Calculated properties

Within r2SCAN+D4, MgCu2In2S5 [Cm] (+3% biaxial strain in the (010) plane) is found to have a theoretical band gap of 0.23 eV.

Within hybrid DFT (HSE06), CdMgO2 [Pmmn, #59] is found to have a theoretical band gap of 2.51 eV.

AgCuZnSiSe4 [I-4] (-0.5% biaxial strain in the (100) plane) was studied in HSE12, where its theoretical band gap equals 1.81 eV.

GaMoNbSc [P4mm, #99] ((110)-plane biaxial strain: +0.5%) was studied in HISS, where its theoretical band gap equals 0.00 eV.